First-principles data

* three-coordinate F in the HfO$_{2}$ layer of a HfO$_{2}$ (2.1 nm)/SiO$_{2}$ (1.6 nm) gate stack with an interface dipole of +0.25 V: HSE06 trap levels in multiphonon rate equations with Poisson's equation log10 of the threshold voltage shift in mV -0.622